Relaxed structures from a DFT study of the gas-phase ligand exchange MoH(O)2Cl + BH3 → MoH2(O)2 + BH2Cl

They can include metastable forms and fragments. Learned potentials proposed many of the starting structures.

An intermediate (1 B, 1 Cl, 4 H, 1 Mo and 2 O atoms, singlet), relaxed in ωB97X-D3(BJ):
9
pbc="F F F"
Mo -0.447 0.924 0.526
Cl 0.257 2.975 -0.182
H 0.485 1.364 1.825
O -1.94 0.903 1.204
O -0.061 -0.337 -0.816
B 0.351 -1.553 -1.243
H 0.553 -1.696 -2.418
H 0.494 -2.439 -0.444
H 0.308 -0.141 1.548

The reactants' complex (1 B, 1 Cl, 4 H, 1 Mo and 2 O atoms, singlet), relaxed in ωB97X-D3(BJ):
9
pbc="F F F"
Mo 0.593 0.788 -0.194
Cl -0.02 2.953 -0.138
H -0.139 0.682 -1.689
O 2.153 0.521 -0.627
O 0.194 -0.103 1.368
B -0.602 -1.091 0.707
H -0.172 -2.212 0.679
H -0.224 -0.669 -0.7
H -1.784 -0.868 0.595

An intermediate (1 B, 1 Cl, 4 H, 1 Mo and 2 O atoms, singlet), relaxed in ωB97X-D3(BJ):
9
pbc="F F F"
Mo 0.097 -0.344 -1.088
Cl -1.619 0.482 0.446
H -1.331 -0.32 -2.002
O 1.07 0.631 -2.025
O 0.525 -1.948 -1.234
B 0.015 0.419 1.422
H 0.896 0.004 0.555
H -0.03 -0.448 2.24
H 0.377 1.525 1.686
